tetragonal FLuO [P4/nmm, tetragonal] by r²SCAN+rVV10 → calculated density 9.07 g/cc, E_compound − E_competing phases 110 meV atom⁻¹, cohesive energy 6.86 eV atom⁻¹
trigonal Co₂O₆SbSr [P312, trigonal] by r²SCAN+U → calculated density 5.19 g/cc, E_compound − E_competing phases 50 meV atom⁻¹
rhombohedral Be₃GaMn₂ [R-3m, rhombohedral] by r²SCAN → calculated density 5.31 g/cc, E_compound − E_competing phases 52 meV atom⁻¹, cohesive energy 3.62 eV atom⁻¹, D(E_F) 0.28 per eV per atom
Ta5Pt2Ge [I4/mcm] by r²SCAN → calculated density 16.83 g/cc, E_compound − E_competing phases 72 meV atom⁻¹, cohesive energy 7.32 eV atom⁻¹, D(E_F) 0.81 per eV per atom
orthorhombic AlAuU [Pnma, orthorhombic] by r²SCAN → calculated density 12.01 g/cc, E_compound − E_competing phases 12 meV atom⁻¹, cohesive energy 4.59 eV atom⁻¹, D(E_F) 0.86 per eV per atom
monoclinic Rb₃(OH)₃·2H₂O [Pm, monoclinic] by r²SCAN+rVV10 → calculated density 3.15 g/cc, cohesive energy 3.54 eV atom⁻¹
orthorhombic MgNi₈ [Cmmm, orthorhombic] by r²SCAN → calculated density 8.25 g/cc, E_compound − E_competing phases 49 meV atom⁻¹, cohesive energy 4.33 eV atom⁻¹, D(E_F) 0.91 per eV per atom
orthorhombic CeO₆Sc₂Y [Pmn2₁, orthorhombic] by r²SCAN+U → calculated density 5.42 g/cc, E_compound − E_competing phases 13 meV atom⁻¹
cubic Mn₂SiW [Fm-3m, cubic] by r²SCAN → calculated density 11.25 g/cc, E_compound − E_competing phases 119 meV atom⁻¹, cohesive energy 4.91 eV atom⁻¹, D(E_F) 0.25 per eV per atom
rhombohedral As₂Cu₄K [R-3m, rhombohedral] by r²SCAN → calculated density 5.90 g/cc, E_compound − E_competing phases -22 meV atom⁻¹, cohesive energy 3.39 eV atom⁻¹, D(E_F) 0.28 per eV per atom
rhombohedral LaO₂Rb [R-3m, rhombohedral] by GGA-PBE → calculated density 5.28 g/cc, E_compound − E_competing phases -86 meV atom⁻¹, cohesive energy 5.40 eV atom⁻¹
hexagonal B₂Ir₃Lu [P6/mmm, hexagonal] by GGA-PBE → calculated density 15.99 g/cc, E_compound − E_competing phases -38 meV atom⁻¹, cohesive energy 7.10 eV atom⁻¹, D(E_F) 0.33 per eV per atom
monoclinic AgF₆Ni₂ [P2₁/c, monoclinic] by r²SCAN+rVV10 → calculated density 5.25 g/cc, E_compound − E_competing phases 37 meV atom⁻¹, cohesive energy 3.97 eV atom⁻¹
CsVO3 [Pbcm] by GGA-PBE → calculated density 3.36 g/cc, E_compound − E_competing phases -41 meV atom⁻¹, cohesive energy 5.48 eV atom⁻¹
monoclinic Br₈Fe₂Sn [C2/m, monoclinic] by r²SCAN+U+rVV10 → calculated density 3.99 g/cc, E_compound − E_competing phases 137 meV atom⁻¹
Y2CSe [R-3m] by r²SCAN → calculated density 5.52 g/cc, cohesive energy 6.01 eV atom⁻¹